Simulation summary

Formula	Symmetry	Case	Theory	Remark	Result	measured
RhCo2	P-6m2	+2% uniaxial strain along [0001]	PBE	-	calculated E_g 0.00 eV	-
δ′-NbN	No. 194	+3% equibiaxial strain in (0001)	PBEsol	-	softest optical mode frequency at q = 0 (negative if unstable) 143.4 cm^-1	-
CuNi	No. 187	P = 7.5 GPa	LDA (VWN)	-	mean magnitude of the group velocity on the Fermi surface 3.439 10⁵ m/s	-
SnGeSi8C10	No. 6	under +3.6% shear between [001] and [010]	PET-MAD-S 1.6+D3(BJ) (machine-learned potential)	-	strain-induced change in total energy 5.896 meV atom⁻¹; shearing stress (τ) 4.815 GPa	-
θ-TaN	P-6m2	+2.4% biaxial strain in the (0001) plane, other dimensions held	PBEsol	-	density of states at the Fermi level 0.036 states/eV per atom; strain-induced change in total energy 31.99 meV atom⁻¹; average in-plane stress (σ_xx + σ_yy)/2 (tensile > 0) 19.01 GPa	-
HfRu2MoO8	No. 10	-	SevenNet-l3i5 (machine-learned potential)	without LO-TO splitting	highest Γ-point phonon frequency 733 cm^-1	-
Pt2Mo-type MoNi2	-	(001)-plane biaxial strain: +2%, cell clamped out of plane	PBEsol	-	mean density of states in a window of roughly ±0.2 eV centred on E_F 0.738 states/eV per atom; mean magnitude of the group velocity on the Fermi surface 3.815 10⁵ m/s; strain-induced change in total energy 16.37 meV atom⁻¹; average in-plane stress (σ_xx + σ_yy)/2 (tensile > 0) 10.84 GPa	-
Hf2ZrNbN4	No. 65	-4.5% [001] uniaxial strain	r2SCAN	-	maximum distance from N to its first-shell neighbors 2.269 angstrom; mean strain normal to the load axis 1.327 %	-
BaTiO3	No. 221	using the PbTiO3 cell parameters	HSEsol	-	calculated direct gap E_g,dir 3.187 eV	unstrained BaTiO3 (Pm-3m): band gap = 3.41 eV (thermal gap from high-temperature equilibrium conductivity (above 600 C), conductivity minimum vs PO2)
ordered Ga0.5Sc0.5N	No. 156	using the GaAlN2 cell parameters	PBEsol	-	softest optical mode frequency at q = 0 (negative if unstable) 113.3 cm^-1; average high-frequency dielectric constant 6.389; mean long-wavelength refractive index 2.528; birefringence Δn (n_e − n_o) -0.024	-
HfZr2SnO8	No. 38	-	MACE-MPA-0 (machine-learned potential)	without LO-TO splitting	highest Γ-point phonon frequency 673 cm^-1	-
ZrSn2PtSe8	No. 12	under +4.5% shear between [001] and [010]	PBEsol	-	strain-induced change in total energy 2.170 meV atom⁻¹; shearing stress (τ) 0.615 GPa	-